Calculated properties

Calculations on Pb2HgO2Cl2 [C2/m] with DFT (r2SCAN) yield a calculated band gap of 2.7 eV.
Calculations on the (11-20) CsCaSbCl6 surface [No. 149] (t_film = 3.5 Å) with hybrid DFT (HSE06) yield a calculated band gap of 3.4 eV.